First-principles data

Crystal	System	Theory	Remark	(+2/+1) charge transition level above the VBM of In₀.₅Ga₀.₅As [eV]	(0/-1) charge transition level above the VBM of In₀.₅Ga₀.₅As [eV]	(0/-2) charge transition level above the VBM of In₀.₅Ga₀.₅As [eV]	(-1/-2) charge transition level above the VBM of In₀.₅Ga₀.₅As [eV]
As replacing Ga near the interface of Al₂O₃ on As-terminated In₀.₅Ga₀.₅As(001)	2.3 Å into the In0.5Ga0.5As from interface 1, the upper As-terminated (001) face of In0.5Ga0.5As against Al2O3	r²SCAN	one site in one model; one charge is only metastable; the same calculation in HSE06 missed its lab check	-0.22	0.99	0.80	0.62